Crystal, Symmetry, Theory, Result, observed
NdNi2Si2, I4/mmm, PBEsol, calculated density 6.90 g cm⁻³; E_compound − E_competing phases -52 meV/atom; DOS(EF) 0.66 per eV per atom, -
Al2Li4Nb4O25Ti5, Cmc21, r2SCAN, calculated density 3.97 g cm⁻³; E_compound − E_competing phases 35 meV/atom; cohesive energy per atom 6.37 eV per atom, -
Re5Si3, I4/mcm, r2SCAN, calculated density 15.59 g cm⁻³; E_compound − E_competing phases 168 meV/atom; cohesive energy per atom 6.57 eV per atom; DOS(EF) 0.62 per eV per atom, Re5Si3 (phase not stated): density 15.44 g/cm³ (X-ray)
Co2P4Si, Fd-3m, r2SCAN, calculated density 4.26 g cm⁻³; E_compound − E_competing phases 271 meV/atom; cohesive energy per atom 4.17 eV per atom; DOS(EF) 0.31 per eV per atom, -